crystal & case & functional & remark & result \\
\hline
a regular C-C bond with added O near the interface of SiO2 on the polar faces of 4H-SiC (model 4) & 1.1 Å into the 4H-SiC from interface 1, the Si face, (0001), of 4H-SiC against SiO2 & DFT-HSE06 & one site in one model; the defect moves or rebonds away from this site; the passivant doesn't stay bonded at the defect; includes a wider rearrangement of the stack; not checked against measurements & binding energy (positive if bound) relative to a free O atom (charge +2 before and after) 5.62 eV; binding energy (positive if bound) relative to a free O atom (charge +1 before and after) 5.69 eV; binding energy (positive if bound) relative to a free O atom (Fermi level at the VBM of 4H-SiC) 5.62 eV \\
regular Si-Si bond with added O near the interface of nitrided SiO2 on Si(001) & 1.2 Å into the Si from interface 1 & DFT-HSE06 & one site in one model; not checked against measurements & binding energy (positive if bound) relative to a free O atom (charge 0 before and after) 7.02 eV; binding energy (positive if bound) relative to a free O atom (Fermi level at the VBM of Si) 7.02 eV; binding energy (positive if bound) relative to a free O atom (Fermi level at mid-gap of Si) 7.02 eV; binding energy (positive if bound) relative to a free O atom (Fermi level at the CBM of Si) 7.02 eV \\
N vacancy with added O near the interface of SiO2 on the polar faces of GaN & 1.3 Å into the GaN from interface 1, the Ga face, (0001), of GaN against SiO2 & DFT-r2SCAN & one site in one model; the defect moves or rebonds away from this site; includes a wider rearrangement of the stack; not checked against measurements & binding energy (positive if bound) relative to a free O atom (Fermi level at the CBM of GaN) 6.96 eV \\
Si dangling bond (backed by two Ge and one Si) with added O near the interface of HfO2/SiO2 on Si0.75Ge0.25(001) strained to Si & 0.6 Å into the Si0.75Ge0.25 from interface 4, the lower (001) face of Si0.75Ge0.25 against SiO2 & DFT-HSE06 & one site in one model; the site was built around H, so may be tight; a lower structure may be missing; the passivant also bonds to other atoms; not checked against measurements & binding energy (positive if bound) relative to a free O atom (charge -1 before and after) 7.55 eV; binding energy (positive if bound) relative to a free O atom (Fermi level at the VBM of Si0.75Ge0.25) 7.06 eV; binding energy (positive if bound) relative to a free O atom (Fermi level at mid-gap of Si0.75Ge0.25) 7.51 eV; binding energy (positive if bound) relative to a free O atom (Fermi level at the CBM of Si0.75Ge0.25) 7.55 eV \\